Calculated properties

formula  case  method  remark  shortest bond length O-La [Å]  longest bond length O-La [Å]  bond length O-Ta (to the adsorbate) [Å]
La2O3(0001) (hexagonal, hydroxylated, 10.0 OH/nm²)  surface O atom (bonded to 2 La, and to Ta of the adsorbate; 0.1 Å above the adsorbate-free surface's top heavy atom) beside the adsorbed product of the step O-H* + Ta(NMe2)5 → O-Ta(NMe2)4* + HNMe2, surface coverage 0.83 nm⁻²  r²SCAN+rVV10  one of several forms of this termination; the surface is metastable, as it has a lower form; the product may have lower forms  2.54  2.58  1.89